transition-state theory on r²SCAN-D4//PBE0-D3(BJ) predicts that the gas-phase reaction Zr(NiPr2)(OMe)3 → ZrH(OMe)3 + iPrN=CMe2 (remark: not checked against measurements; the saddle lies below the separated products) has a log10 of the HPL rate constant k∞ in s⁻¹ at 300 °C of -0.9 and a log10 of the HPL rate constant k∞ in s⁻¹ at 400 °C of 1.2.